Simulation summary

Mn at the Σ19 symmetric tilt GB with boundary plane (116) and tilt axis [1-10] in bcc Mo, taking the place of molybdenum atoms, 3.27 solute atoms per square nanometre
functional: PBEsol + Landauer transport
remark: the same calculation in r2SCAN missed its lab check on pure metals' clean boundaries; what a magnetic solute adds depends strongly on the functional; the functionals differ on the solute's moment; may not be converged; the boundary changed form in its last relaxation; its magnetic state is unsure
specific resistance, ↑ spin channel only: 1.32 fΩ m²
RA of the spin-down channel alone: 1.32 fΩ m²

Co at the Σ13 (320)[001] symmetric tilt grain boundary in fcc Cu, substituting for Cu, 1.45 solute atoms per nm²
functional: r2SCAN + Landauer transport
remark: this method missed its lab check on pure metals' clean boundaries; the solute hardly binds there; the solute's site lies off the boundary plane; the functionals differ widely on the added resistance; what a magnetic solute adds depends strongly on the functional; may not be converged
specific resistance, ↑ spin channel only: 0.240 fΩ m²
RA of the spin-down channel alone: 0.296 fΩ m²

bcc Mo(110) / 45.5 O atoms per nm² / hcp Ru(0001) junction, stack given from the bottom upwards, 14:15 matched surface cells, coherency strain up to 1.4%, azimuthal misorientation 11° between successive crystals' close-packed rows
functional: LDA + Landauer transport
remark: the same calculation in r2SCAN missed its lab check on sharp joins of pure metals; an idealized interface; its magnetic state is unsure; a lower structure may exist
specific resistance, ↑ spin channel only: 12.7 fΩ m²
RA of the spin-down channel alone: 12.7 fΩ m²

substitutional Mn on Ni sites at the Σ3 (111)[1-10] STGB in CsCl-structured NiAl, 3.52 at/nm² of solute
functional: PBEsol + Landauer transport
remark: the same calculation in r2SCAN missed its lab check on pure metals' clean boundaries; what a magnetic solute adds depends strongly on the functional; may not be converged
specific resistance, ↑ spin channel only: 1.58 fΩ m²
RA of the spin-down channel alone: 3.20 fΩ m²

Co solute at the fcc Rh Σ7 (321)[-111] STGB, taking the place of rhodium atoms, 3.7 solute atoms per square nanometre
functional: r2SCAN + Landauer transport
remark: this method missed its lab check on pure metals' clean boundaries; what a magnetic solute adds depends strongly on the functional; may not be converged
specific resistance, ↑ spin channel only: 0.903 fΩ m²
RA of the spin-down channel alone: 1.03 fΩ m²

Σ13 (320)[001] symmetric tilt grain boundary in fluorite CoSi2
functional: LDA + Landauer transport
remark: the same calculation in r2SCAN missed its lab check on pure metals' clean boundaries; a lower structure may exist; may depend on the cell's size; its magnetic state is unsure
specific resistance, ↑ spin channel only: 4.13 fΩ m²
RA of the spin-down channel alone: 4.13 fΩ m²

Mn at the (10-11)[1-210] symmetric tilt grain boundary in hcp Ru, taking the place of ruthenium atoms, 7.6 solute atoms per square nanometre
functional: PBEsol + Landauer transport
remark: the same calculation in r2SCAN missed its lab check on pure metals' clean boundaries; the functionals differ widely on the added resistance; what a magnetic solute adds depends strongly on the functional; the functionals differ on the solute's moment; may not be converged
specific resistance, ↑ spin channel only: 0.565 fΩ m²
RA of the spin-down channel alone: 0.869 fΩ m²

O-decorated interface (15.6 O/nm²) between two B20 CoSi(001) crystals, stack order bottom → top, close-packed rows ∥
functional: PBEsol + Landauer transport
remark: the same calculation in r2SCAN missed its lab check on sharp joins of pure metals; an idealized interface; sensitive to the cell, as the crystal has few channels; may not be converged; its magnetic state is unsure; a lower structure may exist
specific resistance, ↑ spin channel only: 192 fΩ m²
RA of the spin-down channel alone: 284 fΩ m²

(22-41)[1-100] STGB in hcp Ti
functional: r2SCAN + Landauer transport
remark: this method missed its lab check
specific resistance, ↑ spin channel only: 2.24 fΩ m²
RA of the spin-down channel alone: 2.95 fΩ m²

Σ41 (540)[001] symmetric tilt grain boundary in CsCl-type RuAl
functional: PBEsol + Landauer transport
remark: the same calculation in r2SCAN missed its lab check on pure metals' clean boundaries; a lower structure may exist; may depend on the cell's size; its magnetic state is unsure
specific resistance, ↑ spin channel only: 1.08 fΩ m²
RA of the spin-down channel alone: 1.08 fΩ m²

Mn at the Σ11 [1-10] symmetric tilt grain boundary with (113) boundary plane in fcc Ir, taking the place of iridium atoms, 2.72 solute atoms per square nanometre
functional: r2SCAN + Landauer transport
remark: this method missed its lab check on pure metals' clean boundaries; what a magnetic solute adds depends strongly on the functional; may not be converged
specific resistance, ↑ spin channel only: 0.749 fΩ m²
RA of the spin-down channel alone: 0.879 fΩ m²

Co at the Σ7 (321) symmetric tilt boundary with a [-111] tilt axis in bcc tungsten, taking the place of tungsten atoms, 5.32 solute atoms per square nanometre
functional: r2SCAN + Landauer transport
remark: this method missed its lab check on pure metals' clean boundaries; the solute changed the boundary's structure; what a magnetic solute adds depends strongly on the functional; the functionals differ on the solute's moment; may not be converged
specific resistance, ↑ spin channel only: 3.14 fΩ m²
RA of the spin-down channel alone: 2.96 fΩ m²

(110) BCC V/(111) FCC Rh stack, stacking listed from the bottom, up to 2.5% strain, close-packed rows aligned
functional: PBEsol + Landauer transport
remark: the same calculation in r2SCAN missed its lab check; an idealized interface; its magnetic state is unsure
specific resistance, ↑ spin channel only: 1.30 fΩ m²
RA of the spin-down channel alone: 1.30 fΩ m²